Simulation summary

1. C substituting for Si at the coincidence interface of C54 TiSi2(001) with N-terminated wurtzite AlN(000-1), one solute atom per 0.79 nm², matched at 4:9 surface cells, rotated by 0.1°, AlN strained by 2.5% and 1.9%, with a the shortest axis and c the longest: GGA-PBEsol (remark: not checked against measurements; an idealized interface, with no sites tried inside the AlN; a lower, rearranged form isn't counted; the solute relaxes over 1 Å off that site) segregation energy from its most stable form, off the lattice sites beside an empty Si site, in bulk TiSi2 (negative if bound) (most stable site) -2.03 eV